Calculated properties

- the reaction cyclo[C(CH2CH3)CCHCHCH]* + O* → cyclo[C(CHCH3)CCHCHCH]* + OH* on Ru(10-15): RPBE//rev-vdW-DF2 (remark: not checked against measurements) reaction energy for separately adsorbed reactants and products 0.11 eV
- CF2C(O)O(a) → CFC(O)O(a) + F(a) on the Cu(111) facet: optB88-vdW//rev-vdW-DF2 (remark: not checked against measurements) reaction energy for separately adsorbed reactants and products 0.10 eV
- a-Si:H (10% H, H12Si108 cell), reaction Si-H + H2O → Si-OH + H2 of one molecule with one Si-H bond, at one 1.5 Å bond picked for a low product, with the attacked Si bonded to 1 H and 3 Si, and the leaving H to 1 Si: r2SCAN on r2SCAN+rVV10 geometries (remark: the same calculation in r2SCAN+rVV10 missed its lab check on reaction energies; a learned potential made the glass; some cells of the glass have a lower form) reaction energy ΔE (from the isolated molecule and bare glass, byproduct released as gas, negative if favorable) -0.62 eV
- a-Si3N4 with 4.3 NH2/nm² and 4.3 NH/nm², reaction [C4H7O2]* + MoO2Cl2 → Cl* + [C4H7O2]MoO2Cl at a full inhibitor layer of butanoic acid (bound by nPrCOOH + NH2* → C4H7O2* + NH3; 4.3 per nm²), less one molecule per cell,, 1.16 nm² periodic slab model: HSE06-D3(BJ)//r2SCAN+rVV10 (remark: not checked against measurements; its edge-sharing tetrahedra may be unusually reactive; one patch of a glass that a learned potential made; the slab has a lower form) reaction energy with the products still adsorbed, referenced to the separated reactants -0.27 eV, energy of the separated products relative to the separated reactants 0.62 eV